Calculated properties

We ran r2SCAN+rVV10 on cubic bismuth iridate (111) on trigonal magnesium bromide (0001) and found that its shortest distance across is 2.84 Å and its interface dipole is 0.931 eV.
When cubic sodium iodide (100) on tetragonal barium hydride chloride (001) is calculated with r2SCAN+rVV10, the work of separation is 0.513 J/m², the shortest distance across is 2.74 Å and the interface dipole is 0.0285 eV.
When I-43d Cu15Si4(110) on P63/mcm Zr5Ge3(10-10) is calculated with r2SCAN+rVV10, the work of separation is 3.52 J/m², the shortest distance across is 2.32 Å and the contact potential is 0.913 eV.
When Mo in Al at 800 K is calculated with r2SCAN, the volume added per dissolved atom is -2.62 Å³.
When tetragonal iridium oxide (110) on cubic barium telluride (100) is calculated with r2SCAN+rVV10, the shortest distance across is 2.30 Å and the interface dipole is 2.97 eV.
When cubic LuIr2 (100) on tetragonal Ba2OTe (001) is calculated with r2SCAN+rVV10, the shortest distance across is 2.80 Å and the interface dipole is 2.45 eV.
When the tetragonal manganese dioxide (100)/cubic barium stannate (100) heterointerface is calculated with r2SCAN+rVV10 with HSE06 band edges, the valence offset (film less substrate) is 0.166 eV and the conduction offset (film less substrate) is -0.644 eV.
We ran r2SCAN+rVV10 with HSE06 band edges on Fm-3m Cu(111) on I41/a BaAu2O4(110) (remark: this method failed a lab check: a barrier's change between two metals on one substrate) and found that its electron barrier is 0.598 eV and its hole barrier is 2.41 eV.
When a cubic lanthanum bismuthide (100) contact to orthorhombic barium chloride (100) is calculated with r2SCAN+rVV10 with HSE06 band edges (remark: this method failed a lab check: a barrier's change between two metals on one substrate), the electron barrier is 1.86 eV and the hole barrier is 4.39 eV.
When rhombohedral Mn5Ni8Sn3 (R-3m, No. 166) is calculated with r2SCAN, the largest atomic moment is 3.82 μB, the magnetisation is 1.25 T, the size of the spin polarisation at Fermi level is 34 % and the lead of parallel spins over the best other order is 10 meV per magnetic atom.
When trigonal discandium carbide (0001) on silica (101) [I-42d] is calculated with r2SCAN+rVV10, the shortest distance across is 2.07 Å.
We ran r2SCAN+rVV10 on cubic PtAl (110) on cubic copper (110), coincidence cell 3 and found that its work of separation is 3.49 J/m², its shortest distance across is 2.40 Å and its contact potential is 0.339 eV.
When Cr4Al (I4/m) is calculated with r2SCAN, the density is 5.91 g/cm³, the energy above competing phases is -21 meV/atom and the cohesive energy is 3.62 eV/atom.
When cubic sodium (100) on hexagonal beryllium oxide (10-10) is calculated with r2SCAN+rVV10, the shortest distance across is 2.34 Å and the interface dipole is 0.212 eV.
We ran r2SCAN+rVV10 with HSE06 band edges on the cubic zinc telluride (110)/cubic DyNiSb (110) heterointerface (remark: 4f levels left out) and found that its valence offset (film less substrate) is -1.12 eV and its conduction offset (film less substrate) is 0.477 eV.
When tetragonal diplatinum silicide (101) on cubic rhodium (111) is calculated with r2SCAN+rVV10, the work of separation is 3.28 J/m², the shortest distance across is 2.47 Å and the contact potential is -0.0740 eV.
We ran a dielectric-dependent hybrid + SOC on LaAl0.25Sc0.75O3/Ba0.5Ca0.5Zr0.25Hf0.75O3 on SrZr0.75Sn0.25O3(001) and found that its hole barrier from the first layer into the second is 0.565 eV, its calculated first layer's gap is 6.18 eV and its calculated second layer's gap is 5.91 eV.
When the monoclinic Sb2AsS2 (20-1)/tetragonal tin monoxide (001) heterointerface is calculated with r2SCAN+rVV10 with HSE06 band edges, the valence offset (film less substrate) is 0.185 eV and the conduction offset (film less substrate) is 0.549 eV.
When the interface between platinum (001) and rock salt-structured calcium oxide (001) is calculated with r2SCAN+rVV10 (remark: this method failed a lab check: a work of adhesion's change between two substrates), the work of separation is 1.24 J/m², the work of adhesion (at most twice the metal's surface energy) is 1.24 J/m² and the contact angle is 120 degrees.
When cubic niobium (100) on cubic lead selenide (100) is calculated with r2SCAN+rVV10, the shortest distance across is 2.54 Å and the interface dipole is -0.170 eV.
When Al2Si2O7 on gallium nitride is calculated with r2SCAN (remark: a learned potential made the glass), the insulator density is 2.38 g/cm³ and the insulator's optical permittivity is 2.26.
We ran r2SCAN+rVV10 with HSE06 band edges on monolayer SnS on VTe2 (remark: this method failed a lab check: a barrier's change between two contacts, against spectra) and found that its electron barrier is 1.62 eV and its hole barrier is 0.517 eV.
We ran r2SCAN+rVV10 on hexagonal chromium aluminum carbide (10-10) on monoclinic barium bismuthate (010) (remark: this method failed a lab check: work of separation) and found that its work of separation is 2.26 J/m².
When rhombohedral chromium tribromide (0001) on hexagonal molybdenum ditelluride (0001) is calculated with r2SCAN+rVV10, the work of separation is 0.301 J/m², the shortest distance across is 4.00 Å and the interface dipole is -0.00465 eV.